Within r²SCAN, Ag8Ga2Zn3 (space group C2/m) is found to have a mean atomic volume of 17.4 A^3/atom.